Calculated properties

Task: estimate the PBEsol result for Cd3ZnMgO5 (No. 8).
Answer: mixing energy relative to MgZn4O5 and MgCd4O5 in the Cm structure 7.569 meV atom⁻¹